Calculated properties

| crystal | case | theory | remark | defect transition level (+2/0) above EV of In₀.₅Ga₀.₅As [eV] |
|---|---|---|---|---|
| gallium on the arsenic site near the interface of Al₂O₃ on cation-terminated In₀.₅Ga₀.₅As(001) | 2.6 Å into the In0.5Ga0.5As from interface 1, the upper cation-terminated (001) face of In0.5Ga0.5As against Al2O3, at a site bonded to 2 Ga + 2 In | TASK | one site in one model; includes a wider rearrangement of the stack; not converged with the cell's size; its depth differs with its charge; the same calculation in HSE06 missed its lab check | 0.12 |